| compound | method | remark | bond dissociation enthalpy at 298 K [kJ/mol] | reaction entropy at 298 K and 1 bar [J/(mol K)] |
|---|---|---|---|---|
| the gas-phase reaction InMe3(NH2Me) → InMe3 + MeNH2 | PBE0-D3(BJ) | this method missed its lab check | 69.2 | 151 |